According to PET-MAD-S 1.6 (machine-learned potential), a Si-for-Ga substitution (site 2 of 3) in ordered PtAl$_{0.25}$Ga$_{1.75}$ (P$\bar{4}$3m) (on 1 of 28 sublattice sites) has an energy of substitution of 0.16 eV.

At the DFT (PBE) level, a La-for-Mg substitution in ordered Mg$_{0.5}$Zn$_{0.5}$O (P$\bar{4}$m2) ((001)-oriented, in-plane biaxial strain of +2%, 1 of 8 sites doped) shows an energy of substitution of -0.03 eV.

At the optB88-vdW level, an Ir-for-Ru substitution (next to 8 Ru and 4 Ta) in ordered Ta$_{0.5}$Nb$_{0.5}$Ru$_{3}$ (P4/mmm) (on 1 of 24 sublattice sites) (remark: doubtful: it includes the strain energy of another functional's geometry) shows an energy of substitution of -0.76 eV.

At the rev-vdW-DF2 level, an Au-for-Mg substitution in ordered Mg$_{0.5}$Zn$_{0.5}$Cl$_{2}$ (P$\bar{4}$m2) (on 1 of 4 sublattice sites) shows an energy of substitution of 5.70 eV.

According to DFT (LDA), Pb substituting for Al in GaAlAsSb (R3m) (1 in 7) (remark: doubtful: it includes the strain energy of another functional's geometry) has an energy of substitution of 1.44 eV.

At the DFT (LDA) level, an As-for-Se substitution in ordered MoSe$_{0.5}$Te$_{1.5}$ (P3m1) (on 1 of 4 sublattice sites) (remark: doubtful: it includes the strain energy of another functional's geometry) shows an energy of substitution of 1.09 eV.

At the SevenNet-l3i5+D3(BJ) (machine-learned potential) level, a vanadium-for-Sn substitution in SnPtS$_{3}$Se (Pm) (on 1 of 4 sublattice sites) shows an energy of substitution of -0.95 eV.

According to AM05, a Sb-for-As substitution in ordered InP$_{0.5}$As$_{0.5}$ (Pmn2$_{1}$) (on 1 of 8 sublattice sites) (remark: doubtful: it includes the strain energy of another functional's geometry) has an energy of substitution of 0.47 eV.